First-principles data

| crystal | functional | valence band offset (film relative to the substrate) [eV] | conduction band offset (film relative to the substrate) [eV] |
|---|---|---|---|
| CsCl(100)/InP(100), lattice match 2 | r2SCAN+rVV10 with HSE06 band edges | -2.49 | 2.72 |
| Ba2HfS4(001)/BaS(100) | r2SCAN+rVV10 with HSE06 band edges | 0.151 | -1.29 |